Calculated properties

Task: estimate the revTPSS result for Pb_Ga (site 2 of 2) in In3Ga2Al3N8 (Cmm2) (1 in 4).
Answer: theoretical maximum bandgap in the neighbourhood of the Fermi energy 0.490 eV and theoretical energy gap between occupied and unoccupied states 0.000 eV

Task: estimate the rVV10 result for PtIn2 (Fm-3m).
Answer: D(E) averaged from about 0.4 eV below to about 0.4 eV above E_F 0.420 states/eV per atom

Task: estimate the r2SCAN+D3(BJ)-ATM result for Sr2YCu3O6 (101) (P4/mmm) (7.1 Å film).
Answer: D(E) averaged from about 0.2 eV below to about 0.2 eV above E_F 0.373 states/eV per atom

Q: What does WC give for Sc_Ca in CaAgZn4 (F-43m) (1 in 4) (remark: doubtful: it includes the strain energy of another functional's geometry)?
A: The energy of substitution is -0.13 eV.

Task: estimate the HSE result for Sb_Bi in RbLi2BiCl6 (R-3) (1 in 4).
Answer: lattice parameter a 6.654 Å, c-axis length 23.74 Å, average bond length at the dopant site (6 nearest neighbors) 2.660 Å and lattice volume change on a per-atom basis -0.527 %

Q: What does HSE give for Ba5Bi2O2 (C2/m)?
A: The cell volume per atom is 35.0 Å3/atom.

Task: estimate the DFT-LDA result for MoCr (110) (Pm-3m) (8.4 Å film) (remark: doubtful: it includes the strain energy of another functional's geometry).
Answer: E_surf 3.44 J/m2

Task: estimate the BEEF-vdW result for LaYBC2 (100) (I4mm) (11.2 Å film).
Answer: D(E) averaged from about 0.2 eV below to about 0.2 eV above E_F 0.501 states/eV per atom

Task: estimate the r²SCAN result for a neutral Ca-on-Ba antisite in Ba4Sr4Ca5 (P-1) (26-atom cell, from the pure elements).
Answer: E_f -0.01 eV

Q: What does GAM give for the (110) surface of TiNbRu2 (P4/mmm) (10.8 Å film)?
A: The theoretical electronic band gap is 0.00 eV.

Q: What does EAM (force field) give for ZrCuAl (P-62m) (remark: doubtful: it relaxed to a cell whose proportions differ from the given one's by over 8%)?
A: The cell volume per atom is 16.5 Å3/atom.

Task: estimate the HSE12s result for a (100) film of BaAuNiSn2 (about 9 Å thick (on the ordered crystal's own axes), with In for the outermost Sn).
Answer: D(E) averaged from about 0.2 eV below to about 0.2 eV above E_F 0.488 states/eV per atom

Task: estimate the GGA-PBEsol result for BaAgAlH6 (F-43m).
Answer: lattice parameter a 7.666 Å, mass density 4.102 g/cc, average nearest-neighbor distance 1.929 Å and smallest interatomic separation 1.803 Å

Q: What does r2SCAN+rVV10 give for CoSI (C2/m)?
A: The average layer-to-layer distance is 6.077 Å.

Task: estimate the v2-sregTM result for Ta3CuPd (Fmm2).
Answer: D(E) averaged from about 0.4 eV below to about 0.4 eV above E_F 0.695 states/eV per atom

Task: estimate the GGA-PBEsol result for Sc3AgIn2 (P4/mmm).
Answer: D(E) averaged from about 0.4 eV below to about 0.4 eV above E_F 0.846 states/eV per atom

Q: What does GGA-PBEsol give for La2IrPt3Si4 (P-4m2)?
A: The D(E) averaged from about 0.4 eV below to about 0.4 eV above E_F is 0.485 states/eV per atom.

Q: What does r²SCAN give for Mn_Co in Sr2CoTeO6 (P21/c) (1 in 4)?
A: The energy of substitution is -1.91 eV.

Task: estimate the HISS result for Y3Ge2 (100) (P4/mbm) (7.5 Å film) (remark: doubtful: it includes the strain energy of another functional's geometry).
Answer: E_surf 1.32 J/m2

Task: estimate the HLE17 result for 2H-vanadium diselenide (P63/mmc).
Answer: D(E) averaged from about 0.2 eV below to about 0.2 eV above E_F 0.257 states/eV per atom, DOS spin polarization near E_F 94.85 % and largest local magnetic moment (spin contribution) 1.803 μB

Task: estimate the optB86b-vdW result for the (100) surface of VPt4Pd2 (C2/m) (8.6 Å film).
Answer: D(E) averaged from about 0.2 eV below to about 0.2 eV above E_F 1.209 states/eV per atom

Q: What does GGA-PBEsol give for GaAl2As3 (Cm)?
A: The hole eff. mass (directional harmonic avg.) is 0.182 m₀.

Task: estimate the HISS result for In3Ga2N5 (I-4m2).
Answer: theoretical maximum bandgap in the neighbourhood of the Fermi energy 1.808 eV and theoretical energy gap between occupied and unoccupied states 1.808 eV

Task: estimate the GGA-PBEsol result for BaCaCdPAs (Cmc21) (remark: without LO-TO splitting).
Answer: maximum zone-center phonon frequency (no LO-TO splitting) 263 cm⁻¹